[PBE0-D3(BJ)/SMD//B3LYP-D4 with no outer waters] aqueous complexation reaction [Ga(H2O)6]³⁺ + NO3⁻ = [Ga(NO3)(H2O)5]²⁺ + H2O, ligand, in any protonation state: nitrate (remark: the same calculation in ωB97M-V/SMD missed its lab check; the method's mean absolute error on like measurements is 8.8 log units): common logarithm of the equilibrium binding constant at 25 °C = 2.6
[r2SCAN-D4/SMD//B3LYP-D4 with 12 explicit outer waters] the aqueous equilibrium [PbF(H2O)3]⁺ + F⁻ ⇌ [PbF2(H2O)] + 2 H2O (remark: the same calculation in ωB97M-V/SMD missed its lab check; the method's mean absolute error on like measurements is 1.9 log units): common logarithm of the equilibrium binding constant at 25 °C = 0.2
[r2SCAN-D4/SMD//B3LYP-D4 with 12 explicit outer waters] ligand exchange in water (C2H8N2 + [In(C2H8N2)(H2O)4]³⁺ ⇌ [In(C2H8N2)2(H2O)2]³⁺ + 2 H2O), ligand, in any protonation state: ethylenediamine (remark: the same calculation in ωB97M-V/SMD missed its lab check; the method's mean absolute error on like measurements is 1.9 log units; a structure keeps a stray imaginary mode): common logarithm of the equilibrium binding constant at 25 °C = 9.1
[ωB97M-V/SMD//B3LYP-D4 with 12 explicit outer waters] reaction of [Sr(H2O)9]²⁺ with C2O4²⁻ in water to give [Sr(C2O4)(H2O)6] and 3 H2O, ligand, in any protonation state: oxalate (remark: this method missed its lab check; the method's mean absolute error on like measurements is 1.8 log units): common logarithm of the equilibrium binding constant at 25 °C = 2.4, standard Gibbs free energy of reaction at 25 °C = -13.7 kJ mol⁻¹